Simulation summary

ZnInAsTe [R3m, No. 160]
functional: Boltzmann equation in r²SCAN
κ_ph anisotropy ratio (max/min, 300 K, r2SCAN-BTE): 1.24
lattice contribution to the thermal conductivity along the least conducting axis at 300 K, calculated by solving the BTE with the r²SCAN functional: 10.14 W m⁻¹ K⁻¹
mean phonon Γ/ω (r2SCAN, 300 K): 1.5 %
r2SCAN BTE lattice thermal conductivity at 300 K, averaged over x, y and z: 11.77 W m⁻¹ K⁻¹

Bi4SeS2 [R-3m, No. 166]
functional: Boltzmann equation in r²SCAN+rVV10
remark: without scattering by electrons; metallic, and in good metals electrons carry most of the heat; the lattice part leaves out scattering by electrons, so may be too high
κ_ph anisotropy ratio (max/min, 300 K, r2SCAN-BTE): 3.65
lattice contribution to the thermal conductivity along the least conducting axis at 300 K, calculated by solving the BTE with the r²SCAN functional: 0.59 W m⁻¹ K⁻¹
r2SCAN BTE lattice thermal conductivity at 300 K, averaged over x, y and z: 1.62 W m⁻¹ K⁻¹

Y4NiMn3O12 [P-1, No. 2]
functional: Boltzmann equation in r²SCAN
remark: without scattering by electrons or spins
κ_ph anisotropy ratio (max/min, 300 K, r2SCAN-BTE): 1.13
lattice contribution to the thermal conductivity along the least conducting axis at 300 K, calculated by solving the BTE with the r²SCAN functional: 5.57 W m⁻¹ K⁻¹
r2SCAN BTE lattice thermal conductivity at 300 K, averaged over x, y and z: 5.99 W m⁻¹ K⁻¹

Ca3Fe2Re2O12 [P1, No. 1]
functional: Boltzmann equation in r²SCAN
remark: without scattering by electrons or spins
κ_ph anisotropy ratio (max/min, 300 K, r2SCAN-BTE): 1.13
lattice contribution to the thermal conductivity along the least conducting axis at 300 K, calculated by solving the BTE with the r²SCAN functional: 2.96 W m⁻¹ K⁻¹
directionally averaged lattice contribution to the thermal conductivity at 300 K (DFT, r2SCAN): 3.16 W m⁻¹ K⁻¹

HgCrTeO6 [C2/c, No. 15]
functional: Boltzmann equation in r²SCAN
remark: without scattering by spins
κ_ph anisotropy ratio (max/min, 300 K, r2SCAN-BTE): 2.63
lattice thermal conductivity along the least conductive direction at 300 K (r2SCAN): 1.63 W m⁻¹ K⁻¹
r2SCAN BTE lattice thermal conductivity at 300 K, averaged over x, y and z: 3.12 W m⁻¹ K⁻¹

KCuScTe3 [Cmcm, No. 63]
functional: Boltzmann equation in r²SCAN
remark: without scattering by electrons; metallic, and in good metals electrons carry most of the heat; the lattice part leaves out scattering by electrons, so may be too high
κ_ph anisotropy ratio (max/min, 300 K, r2SCAN-BTE): 5.59
lattice thermal conductivity along the least conductive direction at 300 K (r2SCAN): 0.319 W m⁻¹ K⁻¹
r2SCAN BTE lattice thermal conductivity at 300 K, averaged over x, y and z: 1.02 W m⁻¹ K⁻¹

CdWN2 [P6_3/mmc, No. 194]
functional: Boltzmann equation in r²SCAN
remark: without scattering by electrons; metallic, and in good metals electrons carry most of the heat; the lattice part leaves out scattering by electrons, so may be too high
κ_ph anisotropy ratio (max/min, 300 K, r2SCAN-BTE): 7.50
lattice contribution to the thermal conductivity along the least conducting axis at 300 K, calculated by solving the BTE with the r²SCAN functional: 3.15 W m⁻¹ K⁻¹
r2SCAN BTE lattice thermal conductivity at 300 K, averaged over x, y and z: 16.78 W m⁻¹ K⁻¹
direction-averaged κ_L (r2SCAN, 300 K, 50 nm grains): 10.9 W m⁻¹ K⁻¹

ordered Mg0.125Zn0.875O [P3m1, No. 156]
functional: Boltzmann equation in r²SCAN
κ_ph anisotropy ratio (max/min, 300 K, r2SCAN-BTE): 1.18
lattice contribution to the thermal conductivity along the least conducting axis at 300 K, calculated by solving the BTE with the r²SCAN functional: 27.34 W m⁻¹ K⁻¹
average phonon linewidth-to-frequency ratio at 300 K from the Boltzmann transport equation with r2SCAN: 0.90 %
directionally averaged lattice contribution to the thermal conductivity at 300 K (DFT, r2SCAN): 29.02 W m⁻¹ K⁻¹

AgCuZnSiTe4 [I-4]
functional: Boltzmann equation in r²SCAN+rVV10
κ_ph anisotropy ratio (max/min, 300 K, r2SCAN-BTE): 1.27
lattice contribution to the thermal conductivity along the least conducting axis at 300 K, calculated by solving the BTE with the r²SCAN functional: 2.34 W m⁻¹ K⁻¹
mean relative phonon linewidth at 300 K (dispersion-corrected r2SCAN): 2.0 %
r2SCAN BTE lattice thermal conductivity at 300 K, averaged over x, y and z: 2.76 W m⁻¹ K⁻¹

Sr2MnSbO6 [I4/m, No. 87]
functional: Boltzmann equation in r²SCAN
remark: without scattering by spins
κ_ph anisotropy ratio (max/min, 300 K, r2SCAN-BTE): 1.21
lattice thermal conductivity along the least conductive direction at 300 K (r2SCAN): 3.92 W m⁻¹ K⁻¹
r2SCAN BTE lattice thermal conductivity at 300 K, averaged over x, y and z: 4.46 W m⁻¹ K⁻¹

B20 RuGe [P2_13, No. 198]
functional: Boltzmann equation in r²SCAN
κ_ph anisotropy ratio (max/min, 300 K, r2SCAN-BTE): 1.00
lattice contribution to the thermal conductivity along the least conducting axis at 300 K, calculated by solving the BTE with the r²SCAN functional: 8.95 W m⁻¹ K⁻¹
mean phonon Γ/ω (r2SCAN, 300 K): 0.7 %
r2SCAN BTE lattice thermal conductivity at 300 K, averaged over x, y and z: 8.95 W m⁻¹ K⁻¹

ordered In0.5Ga0.5O [R-3m, No. 166]
functional: Boltzmann equation in r²SCAN
remark: without scattering by electrons; metallic, and in good metals electrons carry most of the heat; the lattice part leaves out scattering by electrons, so may be too high
κ_ph anisotropy ratio (max/min, 300 K, r2SCAN-BTE): 1.68
lattice contribution to the thermal conductivity along the least conducting axis at 300 K, calculated by solving the BTE with the r²SCAN functional: 12.74 W m⁻¹ K⁻¹
r2SCAN BTE lattice thermal conductivity at 300 K, averaged over x, y and z: 18.51 W m⁻¹ K⁻¹

Ga2BiAs [I-42d, No. 122]
functional: Boltzmann equation in r²SCAN+rVV10
remark: without scattering by electrons
κ_ph anisotropy ratio (max/min, 300 K, r2SCAN-BTE): 1.10
lattice contribution to the thermal conductivity along the least conducting axis at 300 K, calculated by solving the BTE with the r²SCAN functional: 10.40 W m⁻¹ K⁻¹
r²SCAN+rVV10 κ_l,avg at T = 300 K: 11.1 W m⁻¹ K⁻¹

Sc2SiSe [Cmcm, No. 63]
functional: Boltzmann equation in r²SCAN
remark: without scattering by electrons; metallic, and in good metals electrons carry most of the heat; the lattice part leaves out scattering by electrons, so may be too high
κ_ph anisotropy ratio (max/min, 300 K, r2SCAN-BTE): 3.45
lattice contribution to the thermal conductivity along the least conducting axis at 300 K, calculated by solving the BTE with the r²SCAN functional: 5.54 W m⁻¹ K⁻¹
r2SCAN BTE lattice thermal conductivity at 300 K, averaged over x, y and z: 14.28 W m⁻¹ K⁻¹

Sc4TeS5 [C2/m]
functional: Boltzmann equation in r²SCAN
remark: without scattering by electrons
κ_ph anisotropy ratio (max/min, 300 K, r2SCAN-BTE): 3.11
lattice contribution to the thermal conductivity along the least conducting axis at 300 K, calculated by solving the BTE with the r²SCAN functional: 2.19 W m⁻¹ K⁻¹
directionally averaged lattice contribution to the thermal conductivity at 300 K (DFT, r2SCAN): 4.26 W m⁻¹ K⁻¹

NiPtF6 [R-3, No. 148]
functional: Boltzmann equation in r²SCAN
remark: without scattering by spins
κ_ph anisotropy ratio (max/min, 300 K, r2SCAN-BTE): 1.39
lattice contribution to the thermal conductivity along the least conducting axis at 300 K, calculated by solving the BTE with the r²SCAN functional: 10.66 W m⁻¹ K⁻¹
directionally averaged lattice contribution to the thermal conductivity at 300 K (DFT, r2SCAN): 12.06 W m⁻¹ K⁻¹

spinel HgCr2O4
functional: Boltzmann equation in r²SCAN
remark: without scattering by spins
κ_ph anisotropy ratio (max/min, 300 K, r2SCAN-BTE): 1.00
lattice contribution to the thermal conductivity along the least conducting axis at 300 K, calculated by solving the BTE with the r²SCAN functional: 9.95 W m⁻¹ K⁻¹
directionally averaged lattice contribution to the thermal conductivity at 300 K (DFT, r2SCAN): 9.95 W m⁻¹ K⁻¹

Al8SbAs7 [F-43m]
functional: Boltzmann equation in r²SCAN
κ_ph anisotropy ratio (max/min, 300 K, r2SCAN-BTE): 1.00
lattice contribution to the thermal conductivity along the least conducting axis at 300 K, calculated by solving the BTE with the r²SCAN functional: 56.69 W m⁻¹ K⁻¹
average phonon linewidth-to-frequency ratio at 300 K from the Boltzmann transport equation with r2SCAN: 0.29 %
r2SCAN BTE lattice thermal conductivity at 300 K, averaged over x, y and z: 56.69 W m⁻¹ K⁻¹

Ga7AlO12 [P-1]
functional: Boltzmann equation in r²SCAN
κ_ph anisotropy ratio (max/min, 300 K, r2SCAN-BTE): 1.53
lattice thermal conductivity along the least conductive direction at 300 K (r2SCAN): 10.6 W m⁻¹ K⁻¹
average phonon linewidth-to-frequency ratio at 300 K from the Boltzmann transport equation with r2SCAN: 1.30 %
r2SCAN BTE lattice thermal conductivity at 300 K, averaged over x, y and z: 13.25 W m⁻¹ K⁻¹

Cs2MnTe2 [Ibam, No. 72]
functional: Boltzmann equation in r²SCAN
remark: without scattering by spins
κ_ph anisotropy ratio (max/min, 300 K, r2SCAN-BTE): 2.55
lattice contribution to the thermal conductivity along the least conducting axis at 300 K, calculated by solving the BTE with the r²SCAN functional: 0.40 W m⁻¹ K⁻¹
directionally averaged lattice contribution to the thermal conductivity at 300 K (DFT, r2SCAN): 0.636 W m⁻¹ K⁻¹

Ga2BiSb [I-42d, No. 122]
functional: Boltzmann equation in r²SCAN+rVV10
remark: without scattering by electrons
κ_ph anisotropy ratio (max/min, 300 K, r2SCAN-BTE): 1.16
lattice contribution to the thermal conductivity along the least conducting axis at 300 K, calculated by solving the BTE with the r²SCAN functional: 12.31 W m⁻¹ K⁻¹
r²SCAN+rVV10 κ_l,avg at T = 300 K: 13.64 W m⁻¹ K⁻¹

CdIn4Sb4Se [R3m, No. 160]
functional: Boltzmann equation in r²SCAN+rVV10
remark: without scattering by electrons
κ_ph anisotropy ratio (max/min, 300 K, r2SCAN-BTE): 1.12
lattice contribution to the thermal conductivity along the least conducting axis at 300 K, calculated by solving the BTE with the r²SCAN functional: 6.10 W m⁻¹ K⁻¹
r2SCAN BTE lattice thermal conductivity at 300 K, averaged over x, y and z: 6.58 W m⁻¹ K⁻¹

CuMn2(PO4)3 [P-1]
functional: Boltzmann equation in r²SCAN
remark: without scattering by spins
κ_ph anisotropy ratio (max/min, 300 K, r2SCAN-BTE): 1.73
lattice contribution to the thermal conductivity along the least conducting axis at 300 K, calculated by solving the BTE with the r²SCAN functional: 1.05 W m⁻¹ K⁻¹
directionally averaged lattice contribution to the thermal conductivity at 300 K (DFT, r2SCAN): 1.47 W m⁻¹ K⁻¹

SrMnSbF [P4/nmm]
functional: Boltzmann equation in r²SCAN
remark: without scattering by spins
κ_ph anisotropy ratio (max/min, 300 K, r2SCAN-BTE): 1.48
lattice contribution to the thermal conductivity along the least conducting axis at 300 K, calculated by solving the BTE with the r²SCAN functional: 2.92 W m⁻¹ K⁻¹
r2SCAN BTE lattice thermal conductivity at 300 K, averaged over x, y and z: 3.85 W m⁻¹ K⁻¹

Y2FeCrO6 [P21/c]
functional: Boltzmann equation in r²SCAN
remark: without scattering by spins
κ_ph anisotropy ratio (max/min, 300 K, r2SCAN-BTE): 1.13
lattice contribution to the thermal conductivity along the least conducting axis at 300 K, calculated by solving the BTE with the r²SCAN functional: 5.70 W m⁻¹ K⁻¹
r2SCAN BTE lattice thermal conductivity at 300 K, averaged over x, y and z: 6.03 W m⁻¹ K⁻¹

stannite Cu2HgGeTe4 [I-42m, No. 121]
functional: Boltzmann equation in r²SCAN
remark: without scattering by electrons
κ_ph anisotropy ratio (max/min, 300 K, r2SCAN-BTE): 1.27
lattice contribution to the thermal conductivity along the least conducting axis at 300 K, calculated by solving the BTE with the r²SCAN functional: 2.22 W m⁻¹ K⁻¹
r2SCAN BTE lattice thermal conductivity at 300 K, averaged over x, y and z: 2.62 W m⁻¹ K⁻¹
direction-averaged κ_L (r2SCAN, 300 K, 20 nm grains): 0.877 W m⁻¹ K⁻¹

InSnO3 [P-31m, No. 162]
functional: Boltzmann equation in r²SCAN
κ_ph anisotropy ratio (max/min, 300 K, r2SCAN-BTE): 2.49
lattice contribution to the thermal conductivity along the least conducting axis at 300 K, calculated by solving the BTE with the r²SCAN functional: 9.95 W m⁻¹ K⁻¹
mean phonon Γ/ω (r2SCAN, 300 K): 0.9 %
r2SCAN BTE lattice thermal conductivity at 300 K, averaged over x, y and z: 19.84 W m⁻¹ K⁻¹

V2Si2O7 [P-1, No. 2]
functional: Boltzmann equation in r²SCAN
remark: without scattering by spins
κ_ph anisotropy ratio (max/min, 300 K, r2SCAN-BTE): 1.04
lattice contribution to the thermal conductivity along the least conducting axis at 300 K, calculated by solving the BTE with the r²SCAN functional: 6.92 W m⁻¹ K⁻¹
directionally averaged lattice contribution to the thermal conductivity at 300 K (DFT, r2SCAN): 7.04 W m⁻¹ K⁻¹

Mg2CdZnS4 [I-42m, No. 121]
functional: Boltzmann equation in r²SCAN+rVV10
κ_ph anisotropy ratio (max/min, 300 K, r2SCAN-BTE): 1.33
lattice contribution to the thermal conductivity along the least conducting axis at 300 K, calculated by solving the BTE with the r²SCAN functional: 7.90 W m⁻¹ K⁻¹
mean relative phonon linewidth at 300 K (dispersion-corrected r2SCAN): 1.2 %
r2SCAN BTE lattice thermal conductivity at 300 K, averaged over x, y and z: 9.65 W m⁻¹ K⁻¹

BaCrTeO6 [C2, No. 5]
functional: Boltzmann equation in r²SCAN
remark: without scattering by spins
κ_ph anisotropy ratio (max/min, 300 K, r2SCAN-BTE): 1.80
lattice thermal conductivity along the least conductive direction at 300 K (r2SCAN): 2.22 W m⁻¹ K⁻¹
r2SCAN BTE lattice thermal conductivity at 300 K, averaged over x, y and z: 3.35 W m⁻¹ K⁻¹

wurtzite GaN [P63mc]
functional: Boltzmann equation in r²SCAN
κ_ph anisotropy ratio (max/min, 300 K, r2SCAN-BTE): 1.01
lattice contribution to the thermal conductivity along the least conducting axis at 300 K, calculated by solving the BTE with the r²SCAN functional: 229.96 W m⁻¹ K⁻¹
mean phonon Γ/ω (r2SCAN, 300 K): 0.2 %
r2SCAN BTE lattice thermal conductivity at 300 K, averaged over x, y and z: 230.54 W m⁻¹ K⁻¹
observed: thermal conductivity = 2 W/(cm K) (approximate)

ordered Mg0.125Cd0.875O [P3m1, No. 156]
functional: Boltzmann equation in r²SCAN
κ_ph anisotropy ratio (max/min, 300 K, r2SCAN-BTE): 1.39
lattice contribution to the thermal conductivity along the least conducting axis at 300 K, calculated by solving the BTE with the r²SCAN functional: 5.71 W m⁻¹ K⁻¹
average phonon linewidth-to-frequency ratio at 300 K from the Boltzmann transport equation with r2SCAN: 1.51 %
directionally averaged lattice contribution to the thermal conductivity at 300 K (DFT, r2SCAN): 6.45 W m⁻¹ K⁻¹